Simulation summary

| formula | case | method | remark | result |
|---|---|---|---|---|
| antipolar o-ZrO2 (001) film (Pbca, freestanding, 6 cation layers thick) | pristine surface, indexed using lattice parameters 10.1, 5.3 and 5.1 Å | one-shot HSE06 on r2SCAN+rVV10 orbitals and geometries | not checked against measurements; the k-mesh can miss a band edge | χ (bulk CBM, two-surface average) 2.39 eV |
| a free-standing (111) film of 3 cation layers cut from polar orthorhombic (Pca21) HfO2 | polar axis c, bare | r2SCAN+rVV10 | not checked against measurements; the k-mesh can miss a band edge | electron affinity from the bulk CBM at the positive polar surface 1.85 eV; electron affinity χ of the negatively poled surface, referenced to the bulk conduction band minimum 3.03 eV |
| a free-standing (-101) film of 8 cation layers cut from monoclinic (P21/c) Hf0.5Zr0.5O2 | Hf and Zr in alternate planes, with 2 × (O replaced by 2 F) on each face per 35 Å² cell | r2SCAN+rVV10 | not checked against measurements; the k-mesh can miss a band edge | χ (bulk CBM, two-surface average) 4.94 eV |